DFT results

Formula; Space group; Case; Method; Result
monoclinic Ga2Si2O7; C2/m, No. 12; -; SevenNet-0 (machine-learned potential); lowest optical phonon frequency at Γ (imaginary shown as negative) 79.90 cm^-1
monoclinic AuCoS2; P2/c, No. 13; -; DFT-PBEsol; lowest optical phonon frequency at Γ (imaginary shown as negative) 57.06 cm^-1
trigonal TaMoSi2C4; P3m1, No. 156; -; DFT-PBEsol; lowest optical phonon frequency at Γ (imaginary shown as negative) 62.36 cm^-1
monoclinic benzene (C6H6); P21/c, No. 14; at 1.5 GPa; HSE06+D3; lowest optical phonon frequency at Γ (imaginary shown as negative) 59.55 cm^-1
monoclinic C3H6S; P21/c, No. 14; at 1.5 GPa; rVV10; lowest optical phonon frequency at Γ (imaginary shown as negative) 52.29 cm^-1
hexagonal Mn4AgC2As; P-6m2, No. 187; -; PET-OMat-S (machine-learned potential); lowest optical phonon frequency at Γ (imaginary shown as negative) 59.21 cm^-1
cubic MnCuCoAl; F-43m, No. 216; -; DFT-PBEsol; lowest optical phonon frequency at Γ (imaginary shown as negative) 178.2 cm^-1
rhombohedral Sc4PdPt2Ga; R-3m, No. 166; -; MACE-MPA-0 (machine-learned potential); lowest optical phonon frequency at Γ (imaginary shown as negative) 48.75 cm^-1
trigonal SrAlGeH; P3m1, No. 156; +2% biaxial strain in the (10-10) plane; SevenNet-0 (machine-learned potential); lowest optical phonon frequency at Γ (imaginary shown as negative) 78.03 cm^-1
tetragonal Pb2AlBiO6; I4/m, No. 87; -; SevenNet-0 (machine-learned potential); lowest optical phonon frequency at Γ (imaginary shown as negative) -81.29 cm^-1
tetragonal TiMoCo3Al3; P-4m2, No. 115; -; PET-OMat-S (machine-learned potential); lowest optical phonon frequency at Γ (imaginary shown as negative) 105.1 cm^-1
tetragonal Hf2ZrSnO8; I-42m, No. 121; -; DFT-PBEsol; "lowest optical phonon frequency at Γ (imaginary shown as negative) 52.25 cm^-1; mean high-frequency relative permittivity 5.218; long-wavelength index of refraction (isotropic average) 2.284; birefringence n_∥ − n_⊥ relative to the optic axis -0.095"